[PET-OMat-S (machine-learned potential)] TiWSi [#129]: ΔE_f = -0.41 eV/atom
[HSE06 hybrid DFT] Al2LaPtGa [#107] (remark: doubtful: it includes the strain energy of another functional's geometry): ΔE_f = -1.04 eV/atom
[HSE06 hybrid DFT] KRbNa2ZrTe4 [#3]: ΔE_f = -1.10 eV/atom
[r2SCAN meta-GGA] Ga2AlInP4 [#38]: ΔE_f = -0.52 eV/atom
[DFT-LDA] GeHfO3 [#160]: ΔE_f = -2.77 eV/atom
[HSE06 hybrid DFT] Ti2SSeTe2 [#156] (remark: doubtful: it includes the strain energy of another functional's geometry): ΔE_f = -1.10 eV/atom
[AM05] Ca2Zn3Se5 [R3m] (remark: doubtful: it includes the strain energy of another functional's geometry): ΔE_f = -1.02 eV/atom
[r²SCAN+D3(BJ)] Sr2SiF8 [#12]: ΔE_f = -3.92 eV/atom
[HSE06 hybrid DFT] MoWIrNi [#69]: ΔE_f = -0.09 eV/atom
[SevenNet-0 (machine-learned potential)] Sr3CaGa2 [P4/mmm]: ΔE_f = -0.22 eV/atom
[r2SCAN meta-GGA] Li4CaAs2 [#166]: ΔE_f = -1.01 eV/atom
[optB88-vdW] Sr2BiTaO6 [#148]: ΔE_f = -2.92 eV/atom
[HSE06 hybrid DFT] In3GaNP2As [#6]: ΔE_f = -0.19 eV/atom
[DFT (PBEsol)] YIn2Cu3O6 [#12]: ΔE_f = -1.55 eV/atom
[SCAN] YCuTe2 [P-3m1]: ΔE_f = -0.92 eV/atom
[SCAN] InScAu2Si2 [#187] (remark: doubtful: it includes the strain energy of another functional's geometry): ΔE_f = -0.52 eV/atom
[SCAN+rVV10] HfSnO [#156]: ΔE_f = -1.70 eV/atom
[vdW-DF2] Cd2Hg2ZnTe5 [#8]: ΔE_f = -0.27 eV/atom
[PET-OMat-S (machine-learned potential)] Heusler TiCu2In [Fm-3m]: ΔE_f = -0.12 eV/atom
[optPBE-vdW] Ta2Hf2GeSi [P4mm]: ΔE_f = -0.18 eV/atom
[DFT (PBEsol)] Y4AuZn [#123]: ΔE_f = -0.38 eV/atom
[MACE-MPA-0+D3(BJ) (machine-learned potential)] YHSe2 [#31]: ΔE_f = -1.22 eV/atom
[DFT-LDA] Ag3AsSe4 [P-43m]: ΔE_f = 0.10 eV/atom
[SevenNet-l3i5 (machine-learned potential)] Al4N2PSb [#8]: ΔE_f = -0.48 eV/atom